r2SCAN+rVV10 run on Rb2AuScCl6 (space group Fm-3m) finished: formation energy per atom = -2.0 eV atom⁻¹